Computed values

crystal & system & method & remark & ⁶⁷Zn NQCC (C_Q) [MHz] \\
\hline
low-density a-InGaZnO4 (ρ = 5.53 g/cm³) & Zn atom (bonded to 4 O; 3.76 Å from the defect) at an O vacancy (charge 0; the missing O was bonded to 3 In and 1 Zn; nearest metals In at 1.7 Å, Zn at 2.0 Å, In at 2.5 Å, In at 2.9 Å and In at 2.9 Å) & HSE06 on r2SCAN geometries & such values missed their lab check; a learned potential made the glass; the sign means little, as η is near 1 & 24.3 \\